r2SCAN meta-GGA run on tetragonal CuSn4 (space group I4/mmm, #139) finished: imaginary part of the dielectric constant due to interband transitions at 3 eV = 4.3, imaginary part of the dielectric constant due to interband transitions at 5 eV = 5.4
r2SCAN meta-GGA run on monoclinic Mg3N6Ti2Zr (space group C2/m, #12) finished: me*[010] = 0.40 m_0, electron effective mass m* along a direction tilted 17° from the reciprocal axis a* = 0.45 m_0, electron mass 17° off the c-axis = 0.61 m_0
r2SCAN meta-GGA run on triclinic Mn8WZr3 (space group P1, #1) finished: principal EFG component Vzz at the W site = 5.96 ×10²¹ V/m², EFG asymmetry parameter η at the W site = 0.94
r2SCAN meta-GGA run on monoclinic Co2FeSe4 (space group C2/m, #12) finished: V/N = 17 Å³/atom
r2SCAN meta-GGA run on tetragonal SSn2Sr2Y2 (space group I4/mmm, #139) finished: D(EF) with spin-orbit interaction = 0.17 per eV per atom
r2SCAN meta-GGA run on tetragonal Ag15InMg4 (space group P4/mmm, #123) finished: ratio of absorption cross-section to particle volume for a small sphere suspended in water at wavelengths of 400 to 700 nm = 26 μm²/μm³, ratio of absorption cross-section to particle volume for a small sphere suspended in water at wavelengths of 700 to 1350 nm = 0.59 μm²/μm³
r2SCAN meta-GGA run on tetragonal Ga2NbPd9 (space group P4/mmm, #123) finished: ratio of absorption cross-section to particle volume for a small sphere suspended in water at wavelengths of 400 to 700 nm = 11 μm²/μm³, ratio of absorption cross-section to particle volume for a small sphere suspended in water at wavelengths of 700 to 1350 nm = 2.8 μm²/μm³
r2SCAN meta-GGA run on RbBeCrS3 (space group Cmcm) finished: Rb 4p electron count per atom (filled states) = 6.0, mean energy of the filled rubidium 4p states measured from the valence band edge = -10.54 eV, Cr 3d electron count per atom (filled states) = 4.7, mean energy of the filled chromium 3d states measured from the valence band edge = -1.81 eV, S 3p electron count per atom (filled states) = 4.8, mean energy of the filled sulfur 3p states measured from the valence band edge = -2.37 eV
r2SCAN+rVV10 run on C16H12ClN3S (space group P-1) finished: me* = 12.00 m_0
r2SCAN meta-GGA run on Ca2MgPd3Ge4 (space group P-4m2) finished: real part ε1 of the complex permittivity for 633 nm light = -11, imaginary permittivity ε″ at 633 nm = 8.7
r2SCAN meta-GGA run on tetragonal IrNi2Ru (space group I-4m2, #119) finished: plasma energy = 5.88 eV, root-mean-square Fermi velocity = 4.30 ×10⁵ m/s, product of electrical resistivity ρ and carrier mean free path λ = 6.53 ×10⁻¹⁶ Ω m², plasma frequency along the direction where it is lowest = 3.42 eV, ωp,max = 6.79 eV, product of bulk resistivity and mean free path (ρ0λ) along the optimal axis = 5.11 ×10⁻¹⁶ Ω m²
r2SCAN meta-GGA run on orthorhombic As3CuOSm2 (space group Pnma, #62) finished: g(EF) = 0.11 per eV per atom